Calculations on the oxygen vacancy (V_O) close to the interface of gallium-terminated GaAs(001) with Al₂O₃ (4.7 Å into the amorphous Al2O3 from interface 2, the lower cation-terminated (001) face of GaAs against Al2O3, at a site bonded to 4 Al) with r2SCAN (remark: one site in one model; shallow levels aren't counted; includes a wider rearrangement of the stack; a lower structure may be missing) yield an equilibrium defect charge state across the full band gap of GaAs of 2 e.